First-principles data

At the r²SCAN level, an O atom (bonded to 4 Zn; 2.57 Å from the defect) at interstitial H (charge -1; as a hydroxyl; nearest metals Zn at 2.3 Å, Zn at 2.4 Å, Ga at 2.7 Å, Zn at 2.9 Å and Ga at 3.0 Å) in a-InGaZnO (In:Ga:Zn = 2:1:3) (remark: such values missed their lab check; a learned potential made the glass; it may ionize in a larger cell; metals trap two of the electrons, and in HSE06 such forms are almost never as stable as charge +1) shows a C_Q (e²qQ/h) of ¹⁷O of 3.10 MHz and an asymmetry parameter η of the electric field gradient tensor of 0.23. According to r2SCAN+rVV10, one Br atom on free-standing graphene with a single C vacancy (remark: barely checked against measurements) has a change in adsorption energy from the pristine sheet to the deepest site, negative if more strongly bound of -1.63 eV.